First-principles data

Q: What does HSE06 give for an adsorbed Ni atom on suspended monolayer WS₂ (2H phase) under 2% biaxial compression (remark: not checked against measurements)?
A: The binding energy of the free neutral atom to the sheet (positive if bound) is 1.58 eV.

Q: What does r²SCAN+rVV10 give for a lone Pt adatom on free-standing Cairo-pentagonal monolayer PdSe₂ (remark: the same atoms are lower as another defect; depends on the cell's size; not checked against measurements)?
A: The binding energy of the free neutral atom to the sheet (positive if bound) is 4.16 eV.

Task: estimate the r²SCAN+rVV10 result for interstitial Mo inside the layer in free-standing monolayer MoSi2N4 (remark: the same atoms are lower as another defect; not checked against measurements).
Answer: binding energy of the free neutral atom to the sheet (positive if bound) -2.47 eV

Task: estimate the rev-vdW-DF2 result for an adatom of N on free-standing monolayer 1T-ZrSe2 (remark: the same atoms are lower as another defect; not checked against measurements).
Answer: binding energy of the free neutral atom to the sheet (positive if bound) 2.39 eV